Calculated properties

HfO2 in Pca21, Si on Hf's site, charge +1, spin 1/2, about C1 symmetry, nucleus: Hf with 7 O at 2.01 to 2.48 Å, 2.48 Å from the atom with the most spin by PBEsol on HSE06 geometries (remark: the electron may be partly the host's own; the isotropic part lacks core polarization) => Hf-177 isotropic HFCC -3.33 MHz, axial part (A∥ − A_iso)/2 of the ¹⁷⁷Hf hyperfine tensor 0.26 MHz
the gas-phase reaction Ta(OMe)5 + SiH4 → TaH(OMe)4 + SiH3(OMe) by r2SCAN-D4//PBE0-D3(BJ) (remark: not checked against measurements) => ΔH_rxn at 298 K 50.4 kJ/mol
Hacac on Rh(111), Hacac: acetylacetone (enol) by optB88-vdW//rev-vdW-DF2 (remark: the same calculation in rev-vdW-DF2 missed its lab check on binding energies) => harmonic-oscillator adsorption free energy at 10 Pa, 200 °C -0.07 eV, harmonic-oscillator adsorption free energy at 10 Pa, 300 °C 0.25 eV, harmonic-oscillator adsorption free energy at 10 Pa, 400 °C 0.55 eV
a 4-layer stack of WS2 in AbA CaC AbA BaB stacking, sites lettered from the bottom, anions in capitals by rev-vdW-DF2 (remark: not checked against measurements) => lattice parameter fixed to that of the isolated monolayer 3.170 Å, interlayer binding energy Eb per interface 22.61 meV Å⁻², ΔV (top vacuum − bottom vacuum) -0.2 mV, out-of-plane polarization P_2D (positive upward) -0.002 pC/m